DFT results

alpha-gallium mononitride, cobalt-for-gallium substitution, charge 0, spin 2, about Cs symmetry, nucleus: Ga with 4 N at 1.94 to 1.95 Å, 3.18 Å from the atom with the most spin, mean of 2 alike, the lower in isotropic coupling's size of 2 such by PBEsol on HSE06 geometries (remark: not a gapped ground state in this method) => e²qQ/h for ⁶⁹Ga 1.42 MHz, atomic spin population (Voronoi partitioning) 0.011 electrons
beta-gallium sesquioxide, carbon-for-oxygen substitution, charge +3, spin 1/2, on the O site with 3 Ga at a mean 1.91 Å, about C1 symmetry, nucleus: Ga with 4 O at 1.79 to 1.95 Å, 2.59 Å from the atom with the most spin by DFT-HSE06 (remark: this charge is never the stable one) => e²qQ/h for ⁶⁹Ga 40.1 MHz, EFG asymmetry parameter η 0.47, atomic spin population (Voronoi partitioning) 0.017 electrons, site-projected net spin of s character (PAW sphere) 0.005 electrons, PAW-sphere p spin population of the atom 0.007 electrons, d contribution to the site's PAW-sphere spin magnetisation 0.005 electrons